First-principles data

Task: estimate the r2SCAN result for Cs2CuAuCl2Br4 (I4/mmm).
Answer: directional harmonic mean hole mass ⟨1/m_h*⟩⁻¹ 0.293 m0

Q: What does r2SCAN+D3(BJ) give for InGa7Se5S3 (P3m1) (-1.5% biaxial strain in the (0001) plane)?
A: The directional harmonic mean hole mass ⟨1/m_h*⟩⁻¹ is 0.440 m0, the elastic strain energy is 4.559 meV/atom and the average in-plane stress (tensile positive) is -1.997 GPa.